formula & symmetry & functional & result \\
\hline
Li$_{8}$RhO$_{6}$ & R-3, no. 148 & r2SCAN meta-GGA & effective mass of holes in the a–b plane 5.6 m₀; m$_{h}$* along c 3.2 m₀ \\
Mn5CrO12 & C2/m & r2SCAN+U+rVV10 & shear modulus G 46.7 GPa; modulus of elasticity 117 GPa; transverse contraction ratio 0.26; theoretical density 4.58 g/cm3; bulk modulus 45.0 GPa; A$_{U}$ 11 \\